Calculated properties

compound  case  method  remark  reaction energy of filling the O vacancy (negative if favourable) (from ½N2, charge 0 when empty and -1 when filled, Fermi level at the conduction band minimum) [eV]  reaction energy of filling the O vacancy (negative if favourable) (from ½N2, charge +2 when empty and -1 when filled, Fermi level at the conduction band minimum) [eV]
N occupying the oxygen site in a-InGaZnO4  oxygen position formerly bound to gallium (1.86 Å), zinc (1.97 Å) and indium (2.21 Å)  DD-PBE0  a learned potential made the glass; not checked against measurements, and a related check on crystals missed; one site in one model  -0.49  -1.44